Relaxed structures from a DFT study of a neutral N atom on Si's site in H-covered Si(001)-2×1, strained by +1.5% in its plane

They can include metastable forms and reference structures, such as a clean host or a free molecule. Learned potentials proposed many of the starting structures, and made any amorphous part.

A slab (H48NSi223, net moment 1 μB), relaxed in r2SCAN+rVV10 with the first 64 atoms held:
272
Lattice="15.6054 0 0 0 15.6054 0 0 0 32.5" pbc="T T F"
H 1.144 1.951 6
H 2.758 1.951 6
H 5.045 1.951 6
H 6.659 1.951 6
H 8.946 1.951 6
H 10.56 1.951 6
H 12.848 1.951 6
H 14.462 1.951 6
H 1.144 5.852 6
H 2.758 5.852 6
H 5.045 5.852 6
H 6.659 5.852 6
H 8.946 5.852 6
H 10.56 5.852 6
H 12.848 5.852 6
H 14.462 5.852 6
H 1.144 9.753 6
H 2.758 9.753 6
H 5.045 9.753 6
H 6.659 9.753 6
H 8.946 9.753 6
H 10.56 9.753 6
H 12.848 9.753 6
H 14.462 9.753 6
H 1.144 13.655 6
H 2.758 13.655 6
H 5.045 13.655 6
H 6.659 13.655 6
H 8.946 13.655 6
H 10.56 13.655 6
H 12.848 13.655 6
H 14.462 13.655 6
Si 0 1.951 6.955
Si 3.901 1.951 6.955
Si 7.803 1.951 6.955
Si 11.704 1.951 6.955
Si 0 5.852 6.955
Si 3.901 5.852 6.955
Si 7.803 5.852 6.955
Si 11.704 5.852 6.955
Si 0 9.753 6.955
Si 3.901 9.753 6.955
Si 7.803 9.753 6.955
Si 11.704 9.753 6.955
Si 0 13.655 6.955
Si 3.901 13.655 6.955
Si 7.803 13.655 6.955
Si 11.704 13.655 6.955
Si 0 0 8.3
Si 3.901 0 8.3
Si 7.803 0 8.3
Si 11.704 0 8.3
Si 0 3.901 8.3
Si 3.901 3.901 8.3
Si 7.803 3.901 8.3
Si 11.704 3.901 8.3
Si 0 7.803 8.3
Si 3.901 7.803 8.3
Si 7.803 7.803 8.3
Si 11.704 7.803 8.3
Si 0 11.704 8.3
Si 3.901 11.704 8.3
Si 7.803 11.704 8.3
Si 11.704 11.704 8.3
Si 5.85 -0.001 9.645
Si 13.657 -0.001 9.645
Si 1.951 3.905 9.642
Si 5.851 3.903 9.644
Si 9.753 3.902 9.637
Si 13.655 3.903 9.644
Si 1.951 7.805 9.642
Si 5.852 7.804 9.644
Si 9.753 7.804 9.637
Si 13.655 7.804 9.644
Si 1.951 11.702 9.64
Si 5.852 11.703 9.644
Si 9.753 11.703 9.637
Si 13.655 11.703 9.644
Si 9.753 15.603 9.639
Si 1.951 15.599 9.65
Si 1.951 1.955 10.983
Si 5.849 1.951 10.987
Si 9.753 1.951 10.975
Si 13.658 1.951 10.987
Si 1.951 5.857 10.986
Si 5.851 5.855 10.99
Si 9.753 5.854 10.976
Si 13.656 5.855 10.99
Si 1.951 9.755 10.986
Si 5.852 9.754 10.99
Si 9.753 9.754 10.977
Si 13.655 9.754 10.99
Si 1.951 13.64 10.996
Si 5.85 13.652 10.99
Si 9.753 13.651 10.979
Si 13.657 13.652 10.99
Si 7.806 1.949 12.319
Si 11.7 1.95 12.319
Si 0.005 1.957 12.331
Si 3.896 1.957 12.331
Si 0.003 5.86 12.333
Si 3.898 5.861 12.333
Si 7.809 5.855 12.324
Si 11.697 5.855 12.324
Si 0.003 9.755 12.333
Si 3.898 9.755 12.333
Si 7.81 9.754 12.326
Si 11.696 9.754 12.326
Si 3.903 13.639 12.342
Si 15.604 13.639 12.342
Si 7.806 13.651 12.324
Si 11.7 13.651 12.325
Si 3.89 -0.002 13.663
Si 7.811 -0.001 13.66
Si 11.695 -0.001 13.66
Si 0.005 3.912 13.678
Si 3.896 3.913 13.678
Si 7.809 3.9 13.658
Si 11.697 3.9 13.658
Si 0.003 7.811 13.681
Si 3.898 7.812 13.681
Si 7.815 7.805 13.669
Si 11.691 7.805 13.669
Si 3.911 11.687 13.702
Si 7.812 11.702 13.671
Si 11.695 11.702 13.671
Si 15.596 11.686 13.702
Si 0.012 15.603 13.663
Si 1.951 0.003 15.029
Si 1.951 3.916 15.038
Si 5.862 3.914 14.997
Si 9.753 3.889 15.008
Si 13.644 3.914 14.998
Si 1.951 7.815 15.037
Si 5.865 7.811 15.003
Si 9.753 7.802 15.034
Si 13.642 7.811 15.003
Si 1.951 11.704 15.042
Si 5.883 11.672 15.037
Si 9.753 11.713 15.026
Si 13.623 11.672 15.037
Si 5.85 15.602 14.977
Si 9.753 15.603 15.021
Si 13.657 15.602 14.977
Si 5.847 1.948 16.305
Si 13.659 1.949 16.305
Si 5.868 5.871 16.338
Si 13.638 5.872 16.338
Si 5.855 13.657 16.319
Si 13.652 13.657 16.319
Si 9.753 1.946 16.369
Si 1.951 1.957 16.377
Si 9.753 5.83 16.357
Si 1.951 5.872 16.392
Si 5.914 9.713 16.405
Si 13.592 9.713 16.405
Si 1.951 9.759 16.396
Si 9.753 9.768 16.374
Si 1.951 13.661 16.385
Si 9.753 13.66 16.38
Si 7.762 1.938 17.669
Si 11.745 1.938 17.669
Si 3.935 1.96 17.683
Si 15.571 1.961 17.683
Si 3.944 5.874 17.695
Si 7.804 5.856 17.702
Si 11.703 5.856 17.703
Si 15.563 5.874 17.695
Si 3.947 9.763 17.703
Si 15.56 9.763 17.703
Si 3.938 13.665 17.691
Si 7.768 13.658 17.689
Si 11.738 13.658 17.689
Si 15.569 13.666 17.691
Si 7.874 9.698 17.803
Si 11.632 9.698 17.803
Si 3.95 0.014 19.029
Si 7.752 0.007 19.029
Si 11.755 0.006 19.029
Si 15.557 0.014 19.029
Si 3.949 3.914 19.021
Si 7.752 3.886 18.999
Si 11.755 3.885 18.999
Si 15.558 3.915 19.021
Si 4.009 7.822 19.038
Si 15.497 7.823 19.038
Si 3.956 11.72 19.039
Si 7.768 11.721 19.045
Si 11.739 11.72 19.045
Si 15.551 11.721 19.039
Si 8.119 7.707 19.166
Si 11.388 7.707 19.166
N 9.753 7.373 19.962
Si 9.753 3.941 20.216
Si 1.951 0.015 20.265
Si 9.753 0.073 20.258
Si 1.951 3.917 20.261
Si 1.951 7.815 20.26
Si 1.951 11.72 20.268
Si 9.753 11.836 20.281
Si 5.85 0.023 20.473
Si 13.657 0.023 20.473
Si 5.853 3.923 20.451
Si 13.654 3.923 20.451
Si 5.996 7.827 20.456
Si 13.51 7.827 20.456
Si 5.86 11.731 20.481
Si 13.647 11.731 20.482
Si 9.753 6.065 21.222
Si 1.951 1.967 21.564
Si 9.753 2.02 21.55
Si 1.951 5.869 21.563
Si 1.951 9.764 21.561
Si 9.753 9.95 21.596
Si 1.951 13.672 21.569
Si 9.753 13.765 21.593
Si 5.846 1.982 21.843
Si 13.661 1.982 21.843
Si 5.839 5.89 21.812
Si 13.668 5.891 21.813
Si 5.868 9.776 21.85
Si 13.638 9.776 21.85
Si 5.855 13.687 21.866
Si 13.652 13.687 21.866
Si 7.977 5.994 22.832
Si 11.529 5.994 22.832
Si 7.92 2.023 23.036
Si 11.587 2.023 23.036
Si 0.116 9.765 23.048
Si 3.785 9.765 23.048
Si 0.123 1.972 23.059
Si 3.779 1.972 23.059
Si 0.117 5.876 23.053
Si 3.784 5.876 23.053
Si 7.922 9.834 23.066
Si 11.585 9.834 23.066
Si 0.123 13.675 23.066
Si 3.778 13.675 23.066
Si 7.924 13.731 23.082
Si 11.583 13.731 23.082
Si 8.559 4.056 24.074
Si 10.947 4.056 24.074
Si 8.553 7.853 24.181
Si 10.954 7.853 24.181
Si 0.743 11.714 24.249
Si 3.158 11.714 24.249
Si 0.745 0.023 24.261
Si 3.157 0.023 24.26
Si 8.546 0.092 24.268
Si 10.96 0.092 24.268
Si 0.743 3.926 24.251
Si 3.158 3.926 24.251
Si 0.744 7.822 24.252
Si 3.157 7.822 24.252
Si 8.548 11.778 24.279
Si 10.959 11.778 24.279
H 8.028 4.221 25.46
H 11.478 4.221 25.46
H 8.007 7.74 25.566
H 11.5 7.74 25.566
H 0.229 0.026 25.662
H 3.673 0.026 25.662
H 8.032 0.105 25.67
H 11.475 0.105 25.67
H 0.23 3.927 25.653
H 3.672 3.927 25.653
H 0.229 7.82 25.654
H 3.673 7.82 25.654
H 0.231 11.706 25.652
H 3.671 11.706 25.652
H 8.027 11.787 25.68
H 11.48 11.788 25.681

A slab (H48NSi223, net moment 1 μB), relaxed in r2SCAN+rVV10 with the first 64 atoms held:
272
Lattice="15.6054 0 0 0 15.6054 0 0 0 32.5" pbc="T T F"
H 1.144 1.951 6
H 2.758 1.951 6
H 5.045 1.951 6
H 6.659 1.951 6
H 8.946 1.951 6
H 10.56 1.951 6
H 12.848 1.951 6
H 14.462 1.951 6
H 1.144 5.852 6
H 2.758 5.852 6
H 5.045 5.852 6
H 6.659 5.852 6
H 8.946 5.852 6
H 10.56 5.852 6
H 12.848 5.852 6
H 14.462 5.852 6
H 1.144 9.753 6
H 2.758 9.753 6
H 5.045 9.753 6
H 6.659 9.753 6
H 8.946 9.753 6
H 10.56 9.753 6
H 12.848 9.753 6
H 14.462 9.753 6
H 1.144 13.655 6
H 2.758 13.655 6
H 5.045 13.655 6
H 6.659 13.655 6
H 8.946 13.655 6
H 10.56 13.655 6
H 12.848 13.655 6
H 14.462 13.655 6
Si 0 1.951 6.955
Si 3.901 1.951 6.955
Si 7.803 1.951 6.955
Si 11.704 1.951 6.955
Si 0 5.852 6.955
Si 3.901 5.852 6.955
Si 7.803 5.852 6.955
Si 11.704 5.852 6.955
Si 0 9.753 6.955
Si 3.901 9.753 6.955
Si 7.803 9.753 6.955
Si 11.704 9.753 6.955
Si 0 13.655 6.955
Si 3.901 13.655 6.955
Si 7.803 13.655 6.955
Si 11.704 13.655 6.955
Si 0 0 8.3
Si 3.901 0 8.3
Si 7.803 0 8.3
Si 11.704 0 8.3
Si 0 3.901 8.3
Si 3.901 3.901 8.3
Si 7.803 3.901 8.3
Si 11.704 3.901 8.3
Si 0 7.803 8.3
Si 3.901 7.803 8.3
Si 7.803 7.803 8.3
Si 11.704 7.803 8.3
Si 0 11.704 8.3
Si 3.901 11.704 8.3
Si 7.803 11.704 8.3
Si 11.704 11.704 8.3
Si 1.955 0.009 9.645
Si 5.851 0.003 9.644
Si 9.754 0.003 9.637
Si 13.651 0.007 9.65
Si 1.953 3.904 9.64
Si 5.852 3.903 9.643
Si 9.753 3.902 9.636
Si 13.653 3.903 9.646
Si 1.953 7.8 9.64
Si 5.852 7.801 9.643
Si 9.753 7.801 9.636
Si 13.653 7.801 9.646
Si 1.955 11.695 9.645
Si 5.851 11.702 9.644
Si 9.754 11.701 9.637
Si 13.651 11.697 9.65
Si 1.964 1.965 10.994
Si 5.853 1.955 10.989
Si 9.752 1.955 10.977
Si 13.643 1.962 11.002
Si 1.957 5.852 10.982
Si 5.855 5.852 10.988
Si 9.751 5.852 10.975
Si 13.649 5.852 10.992
Si 1.964 9.739 10.994
Si 5.853 9.749 10.989
Si 9.752 9.749 10.977
Si 13.643 9.742 11.002
Si 1.951 13.655 10.972
Si 5.851 13.655 10.983
Si 9.753 13.655 10.97
Si 13.652 13.655 10.985
Si 0.006 1.956 12.323
Si 7.809 1.952 12.322
Si 11.677 1.971 12.347
Si 0.007 5.852 12.319
Si 3.904 5.852 12.333
Si 7.811 5.852 12.325
Si 11.687 5.852 12.33
Si 0.007 9.747 12.323
Si 11.677 9.733 12.348
Si 7.809 9.751 12.322
Si 0.006 13.654 12.317
Si 3.894 13.655 12.317
Si 7.81 13.655 12.314
Si 11.693 13.655 12.318
Si 3.916 1.977 12.354
Si 3.916 9.728 12.354
Si 0.008 0.001 13.656
Si 3.891 0.002 13.658
Si 7.813 -0.001 13.654
Si 11.688 0.002 13.659
Si 0.01 3.907 13.663
Si 3.933 3.94 13.717
Si 7.814 3.901 13.666
Si 11.659 3.933 13.706
Si 0.01 7.797 13.663
Si 3.933 7.765 13.717
Si 7.814 7.803 13.666
Si 11.658 7.772 13.706
Si 0.008 11.702 13.656
Si 3.891 11.702 13.658
Si 7.813 11.705 13.654
Si 11.688 11.702 13.659
Si 1.949 0.002 15.018
Si 5.853 -0.001 14.969
Si 9.748 0 15.021
Si 13.651 0.002 14.972
Si 1.957 3.908 15.025
Si 13.647 3.907 14.978
Si 1.956 7.796 15.025
Si 13.647 7.797 14.978
Si 1.949 11.702 15.018
Si 5.853 11.705 14.969
Si 9.748 11.704 15.021
Si 13.651 11.702 14.972
Si 9.698 3.946 15.092
Si 5.917 3.955 15.061
Si 5.917 7.749 15.062
Si 9.698 7.759 15.092
Si 5.857 1.95 16.295
Si 13.649 1.953 16.301
Si 13.614 5.852 16.306
Si 5.857 9.753 16.295
Si 13.649 9.751 16.301
Si 5.849 13.654 16.296
Si 13.65 13.655 16.298
Si 1.949 1.953 16.366
Si 9.744 1.953 16.367
Si 1.984 5.852 16.37
Si 1.949 9.751 16.367
Si 9.744 9.751 16.367
Si 1.946 13.655 16.363
Si 9.748 13.655 16.368
Si 6.113 5.852 16.521
Si 9.515 5.852 16.543
Si 3.939 1.957 17.666
Si 7.762 2.042 17.662
Si 11.733 1.958 17.673
Si 15.566 1.953 17.671
Si 4.016 5.852 17.668
N 7.747 5.852 17.67
Si 11.657 5.852 17.669
Si 15.564 5.852 17.664
Si 3.939 9.746 17.666
Si 7.762 9.662 17.662
Si 11.733 9.746 17.673
Si 15.566 9.751 17.671
Si 3.933 13.654 17.666
Si 7.76 13.655 17.665
Si 11.736 13.655 17.671
Si 15.565 13.655 17.669
Si 7.747 4.167 18.797
Si 7.748 7.537 18.797
Si 3.947 0.004 19.001
Si 7.746 0.041 18.988
Si 11.751 0.003 19.009
Si 15.551 0 19.008
Si 3.942 3.912 19.001
Si 11.752 3.914 19.01
Si 15.549 3.907 19.004
Si 3.942 7.791 19.001
Si 11.752 7.79 19.01
Si 15.549 7.797 19.004
Si 3.947 11.7 19.001
Si 7.746 11.663 18.989
Si 11.751 11.701 19.009
Si 15.551 11.704 19.008
Si 9.699 3.969 20.146
Si 9.699 7.735 20.147
Si 1.948 0.002 20.237
Si 9.739 0.007 20.222
Si 1.942 3.908 20.234
Si 1.943 7.796 20.234
Si 1.948 11.702 20.237
Si 9.739 11.697 20.222
Si 5.854 0.009 20.43
Si 5.893 3.968 20.354
Si 5.894 7.736 20.354
Si 5.854 11.695 20.43
Si 13.653 0 20.453
Si 13.654 3.909 20.45
Si 13.654 7.795 20.45
Si 13.653 11.704 20.453
Si 1.941 1.958 21.529
Si 9.698 1.996 21.46
Si 1.943 5.852 21.541
Si 9.749 5.852 21.529
Si 1.942 9.746 21.529
Si 9.698 9.708 21.461
Si 1.952 13.655 21.535
Si 9.74 13.654 21.522
Si 5.875 1.994 21.755
Si 13.65 1.957 21.825
Si 5.845 5.852 21.81
Si 13.655 5.852 21.841
Si 5.875 9.71 21.755
Si 13.65 9.747 21.825
Si 5.855 13.655 21.806
Si 13.658 13.655 21.838
Si 0.121 1.955 23.036
Si 3.797 1.976 22.984
Si 7.912 1.968 22.997
Si 11.542 1.98 22.964
Si 0.124 5.852 23.047
Si 3.779 5.852 23.024
Si 7.914 5.852 23.017
Si 11.573 5.852 23.029
Si 0.121 9.749 23.036
Si 3.797 9.728 22.984
Si 7.912 9.736 22.997
Si 11.542 9.725 22.964
Si 0.135 13.655 23.043
Si 3.791 13.655 23.015
Si 7.914 13.655 23.017
Si 11.57 13.655 23.019
Si 0.774 0.008 24.224
Si 3.192 0.018 24.194
Si 8.528 0.013 24.192
Si 10.935 0.024 24.174
Si 0.755 3.9 24.236
Si 3.168 3.899 24.217
Si 8.532 3.904 24.215
Si 10.941 3.9 24.213
Si 0.755 7.804 24.236
Si 3.168 7.805 24.218
Si 8.532 7.8 24.215
Si 10.942 7.804 24.213
Si 0.774 11.696 24.224
Si 3.192 11.686 24.194
Si 8.528 11.691 24.192
Si 10.935 11.68 24.175
H 0.284 0.01 25.635
H 3.717 0.033 25.592
H 8.019 0.034 25.596
H 11.463 0.075 25.571
H 0.25 3.895 25.641
H 3.697 3.887 25.614
H 8.009 3.894 25.614
H 11.47 3.872 25.609
H 0.25 7.808 25.641
H 3.696 7.817 25.614
H 8.009 7.809 25.614
H 11.47 7.832 25.609
H 11.463 11.629 25.571
H 0.284 11.694 25.635
H 3.717 11.672 25.592
H 8.019 11.67 25.596

A slab (H48NSi223, net moment 1 μB), relaxed in r2SCAN+rVV10 with the first 64 atoms held:
272
Lattice="15.6054 0 0 0 15.6054 0 0 0 32.5" pbc="T T F"
H 1.144 1.951 6
H 2.758 1.951 6
H 5.045 1.951 6
H 6.659 1.951 6
H 8.946 1.951 6
H 10.56 1.951 6
H 12.848 1.951 6
H 14.462 1.951 6
H 1.144 5.852 6
H 2.758 5.852 6
H 5.045 5.852 6
H 6.659 5.852 6
H 8.946 5.852 6
H 10.56 5.852 6
H 12.848 5.852 6
H 14.462 5.852 6
H 1.144 9.753 6
H 2.758 9.753 6
H 5.045 9.753 6
H 6.659 9.753 6
H 8.946 9.753 6
H 10.56 9.753 6
H 12.848 9.753 6
H 14.462 9.753 6
H 1.144 13.655 6
H 2.758 13.655 6
H 5.045 13.655 6
H 6.659 13.655 6
H 8.946 13.655 6
H 10.56 13.655 6
H 12.848 13.655 6
H 14.462 13.655 6
Si 0 1.951 6.955
Si 3.901 1.951 6.955
Si 7.803 1.951 6.955
Si 11.704 1.951 6.955
Si 0 5.852 6.955
Si 3.901 5.852 6.955
Si 7.803 5.852 6.955
Si 11.704 5.852 6.955
Si 0 9.753 6.955
Si 3.901 9.753 6.955
Si 7.803 9.753 6.955
Si 11.704 9.753 6.955
Si 0 13.655 6.955
Si 3.901 13.655 6.955
Si 7.803 13.655 6.955
Si 11.704 13.655 6.955
Si 0 0 8.3
Si 3.901 0 8.3
Si 7.803 0 8.3
Si 11.704 0 8.3
Si 0 3.901 8.3
Si 3.901 3.901 8.3
Si 7.803 3.901 8.3
Si 11.704 3.901 8.3
Si 0 7.803 8.3
Si 3.901 7.803 8.3
Si 7.803 7.803 8.3
Si 11.704 7.803 8.3
Si 0 11.704 8.3
Si 3.901 11.704 8.3
Si 7.803 11.704 8.3
Si 11.704 11.704 8.3
Si 1.952 0.006 9.641
Si 5.85 -0.002 9.64
Si 9.755 -0.001 9.633
Si 13.654 0.004 9.647
Si 1.953 3.908 9.642
Si 5.852 3.904 9.643
Si 9.754 3.904 9.636
Si 13.653 3.908 9.648
Si 1.952 7.804 9.641
Si 5.852 7.803 9.643
Si 9.753 7.803 9.637
Si 13.653 7.804 9.647
Si 1.955 11.692 9.648
Si 5.85 11.701 9.644
Si 9.755 11.701 9.637
Si 13.65 11.693 9.654
Si 5.848 1.95 10.979
Si 1.954 1.962 10.985
Si 9.757 1.95 10.967
Si 13.653 1.96 10.994
Si 1.956 5.86 10.986
Si 5.854 5.854 10.989
Si 9.751 5.854 10.976
Si 13.65 5.86 10.997
Si 1.967 9.737 11.005
Si 13.639 9.738 11.015
Si 5.852 9.751 10.991
Si 9.753 9.751 10.979
Si 1.949 13.654 10.971
Si 5.85 13.654 10.982
Si 9.754 13.653 10.97
Si 13.655 13.653 10.984
Si 7.809 1.939 12.299
Si 0.007 1.968 12.33
Si 3.903 1.964 12.333
Si 11.69 1.96 12.328
Si 0.007 5.864 12.327
Si 3.905 5.86 12.337
Si 7.81 5.851 12.324
Si 11.686 5.859 12.335
Si 0.006 9.752 12.334
Si 7.809 9.758 12.32
Si 0.006 13.661 12.32
Si 3.891 13.653 12.315
Si 7.81 13.653 12.313
Si 11.697 13.651 12.315
Si 3.924 9.723 12.369
Si 11.668 9.725 12.366
Si 7.813 3.881 13.637
Si 7.813 15.602 13.65
Si 0.01 0.01 13.66
Si 3.886 0.001 13.652
Si 11.697 -0.001 13.651
Si 0.011 3.924 13.676
Si 3.908 3.922 13.683
Si 11.684 3.916 13.675
Si 0.01 7.805 13.68
Si 3.954 7.762 13.748
Si 7.814 7.811 13.66
Si 11.635 7.765 13.741
Si 0.009 11.712 13.664
Si 3.892 11.706 13.664
Si 7.812 11.708 13.659
Si 11.687 11.705 13.665
Si 1.95 0.016 15.021
Si 13.653 0.016 14.975
Si 1.962 3.927 15.033
Si 5.886 3.908 14.993
Si 9.725 3.893 15.025
Si 13.645 3.927 14.986
Si 1.965 7.814 15.039
Si 13.639 7.812 14.993
Si 1.95 11.718 15.026
Si 5.852 11.704 14.976
Si 9.748 11.702 15.027
Si 13.65 11.718 14.979
Si 5.847 15.595 14.96
Si 9.757 15.593 15.007
Si 5.957 7.734 15.098
Si 9.653 7.74 15.134
Si 5.852 1.939 16.28
Si 9.752 1.935 16.348
Si 13.651 1.971 16.305
Si 13.583 5.874 16.325
Si 5.864 9.763 16.32
Si 13.646 9.772 16.314
Si 5.849 13.66 16.303
Si 13.651 13.673 16.307
Si 1.952 1.971 16.37
Si 2.02 5.876 16.388
Si 1.953 9.773 16.382
Si 9.733 9.761 16.392
Si 1.949 13.673 16.373
Si 9.75 13.659 16.372
Si 6.206 5.742 16.465
Si 9.415 5.733 16.496
N 7.797 5.396 17.344
Si 7.767 1.996 17.641
Si 3.944 1.98 17.667
Si 11.731 1.98 17.671
Si 15.569 1.98 17.674
Si 4.093 5.878 17.684
Si 11.586 5.868 17.68
Si 15.567 5.885 17.673
Si 3.943 9.782 17.685
Si 11.729 9.781 17.687
Si 15.566 9.782 17.683
Si 7.76 9.861 17.701
Si 3.935 13.682 17.678
Si 7.763 13.72 17.673
Si 11.736 13.681 17.68
Si 15.567 13.681 17.679
Si 7.778 4.132 18.676
Si 3.949 0.035 19.011
Si 11.749 0.034 19.014
Si 15.552 0.031 19.015
Si 7.746 0.065 19.005
Si 3.949 3.94 19.003
Si 11.754 3.936 19.014
Si 15.554 3.939 19.007
Si 3.967 7.835 19.025
Si 11.728 7.828 19.019
Si 15.551 7.834 19.022
Si 3.951 11.738 19.024
Si 11.751 11.737 19.028
Si 15.553 11.736 19.026
Si 7.748 11.798 19.039
Si 7.728 8.018 19.111
Si 9.69 4.03 20.119
Si 1.948 0.039 20.246
Si 9.741 0.06 20.237
Si 1.948 3.95 20.236
Si 1.954 7.84 20.246
Si 5.923 4.04 20.312
Si 9.743 7.877 20.267
Si 1.95 11.743 20.257
Si 9.751 11.768 20.264
Si 5.852 0.061 20.447
Si 13.651 0.043 20.457
Si 13.658 3.95 20.45
Si 13.642 7.838 20.457
Si 5.835 7.898 20.497
Si 13.653 11.747 20.473
Si 5.846 11.769 20.475
Si 1.941 2.002 21.53
Si 9.688 2.064 21.453
Si 1.947 5.894 21.547
Si 9.734 5.911 21.525
Si 1.955 9.793 21.557
Si 9.745 9.826 21.575
Si 1.951 13.698 21.554
Si 9.75 13.724 21.558
Si 5.885 2.069 21.74
Si 13.648 2.004 21.826
Si 5.857 5.914 21.811
Si 13.651 5.894 21.842
Si 13.649 9.794 21.849
Si 5.848 13.722 21.848
Si 5.841 9.837 21.882
Si 13.654 13.708 21.85
Si 0.119 2.006 23.037
Si 3.803 2.039 22.975
Si 7.911 2.03 22.998
Si 11.535 2.048 22.955
Si 0.122 5.898 23.047
Si 3.785 5.904 23.027
Si 7.916 5.912 23.03
Si 11.565 5.907 23.024
Si 0.122 9.797 23.05
Si 3.768 9.82 23.074
Si 7.92 9.821 23.073
Si 11.582 9.82 23.066
Si 0.126 13.712 23.054
Si 3.778 13.712 23.051
Si 7.919 13.716 23.051
Si 11.579 13.728 23.052
Si 0.773 0.067 24.232
Si 3.191 0.09 24.201
Si 8.529 0.086 24.206
Si 10.937 0.106 24.185
Si 0.755 3.949 24.238
Si 3.168 3.953 24.219
Si 8.533 3.962 24.223
Si 10.941 3.961 24.216
Si 0.749 7.846 24.246
Si 3.163 7.848 24.243
Si 8.539 7.854 24.243
Si 10.951 7.854 24.235
Si 0.73 11.757 24.249
Si 3.14 11.771 24.264
Si 8.549 11.775 24.263
Si 10.962 11.779 24.259
H 0.283 0.073 25.643
H 3.713 0.114 25.601
H 8.022 0.121 25.61
H 11.468 0.18 25.58
H 0.25 3.942 25.643
H 3.697 3.931 25.615
H 8.009 3.944 25.621
H 11.478 3.926 25.609
H 0.237 7.841 25.649
H 3.678 7.826 25.645
H 8.029 7.831 25.646
H 11.469 7.824 25.635
H 0.203 11.751 25.646
H 3.653 11.773 25.667
H 8.036 11.784 25.665
H 11.479 11.787 25.66
